Computed values

Q: What does rev-vdW-DF2 give for the band of the O-H stretch of hydrogen-bonded OH bonded to Si (the lower in wavenumber of 2 such; one mode per cell) at the reacting site before the step O-Ru(C5H5)(CO)2* + H2O → O-Ru(OH)(CO)2* + CpH (earlier: RuCpEt(CO)2 binds at O-H and loses Et as C2H6) on (101) surface of α-cristobalite SiO2 with 4.9 Q³ silanols/nm² (supercell cross-section 1.6 nm²) (remark: not checked against measurements)?
A: The infrared intensity per cell for polarization perpendicular to the surface is 26 km/mol.

Task: estimate the DFT-PBEsol result for the band of the Ga-O stretch of OH bonded to Ga (the higher in wavenumber of 2 such; one mode per cell) at the reacting site before the step O-ZrCl3* + H2O → O-ZrCl2(OH)* + HCl (earlier: ZrCl4 binds at O-H and loses Cl as HCl) on amorphous InGaZnO4 surface model (OH coverage = 6.9 nm⁻²) (supercell cross-section 1.2 nm²) (remark: not checked against measurements; one small patch, and a learned potential made the glass; other bonds also changed, which the equation doesn't show; rough, from few k-points).
Answer: in-plane IR intensity per cell (x + y) 110 km/mol

Q: What does DFT-PBEsol give for the band of the antisymmetric deformation of CH3 bonded to O (mixed with the umbrella of CH3 bonded to O; 4 modes per cell) at the reacting site after the step O-H* + SiPh(OMe)3 → O-SiPh(OMe)2* + MeOH on hydroxylated α-Al2O3(0001), with 15.3 bridging OH per nm² (1.4 nm² cell) (remark: not checked against measurements; the product may have lower forms)?
A: The infrared intensity per cell for polarization perpendicular to the surface is 3.1 km/mol.

Task: estimate the rev-vdW-DF2 result for the band of the scissor of NH2 bonded to Si (2 modes per cell) at the reacting site before the step N-H* + Hf(NEtMe)4 → N-Hf(NEtMe)3* + HNEtMe on Si(100)-(2×1) with coadsorbed NH2 and H (one pair per dimer, all NH2 along one edge of the dimer row) (supercell cross-section 1.2 nm²) (remark: not checked against measurements).
Answer: infrared intensity per cell for polarization perpendicular to the surface 16 km/mol